DFT results

W8Sb16O47S (P1) was studied in r²SCAN with spin-orbit coupling, where its relative weight of the Rashba component in the r2SCAN conduction-band-edge spin texture equals 0.00 % and its valence-band-edge valley splitting calculated with r²SCAN equals 0.000 meV.
Cs4TlPb2BiF12 (R-3) was studied in r²SCAN with spin-orbit coupling, where its relative weight of the Rashba component in the r2SCAN conduction-band-edge spin texture equals 0.00 % and its valence-band-edge valley splitting calculated with r²SCAN equals 0.000 meV.
ZnTcO3F3 (Pmn2_1) was studied in r²SCAN with spin-orbit coupling, where its relative weight of the Rashba component in the r2SCAN conduction-band-edge spin texture equals 99 %, its r²SCAN single-axis weight of the spin polarisation at the bottom of the conduction band equals 61 %, its overall single-axis fraction of the CBM spin texture (r2SCAN) equals 52 % and its valence-band-edge valley splitting calculated with r²SCAN equals 0.000 meV.
Within r²SCAN with spin-orbit coupling, Na2Sr2Th3N6 (R-3m) is found to have a relative weight of the Rashba component in the r2SCAN conduction-band-edge spin texture of 0.00 % and a valence-band-edge valley splitting calculated with r²SCAN of 0.000 meV.